Calculated properties

Crystal	Symmetry	System	Theory	Remark	Defect formation energy of dissolved Sn, Zr-rich chemical potentials, bulk Sn reference [eV]	Defect formation energy of dissolved Sn, Si-rich chemical potentials, bulk Sn reference [eV]
ZrSi2	Cmcm	Sn on Zr's site, rich limits set by the pure elements or spontaneous vacancies, ignoring other compounds	optB86b-vdW on r2SCAN geometries	not checked against measurements	4.94	2.93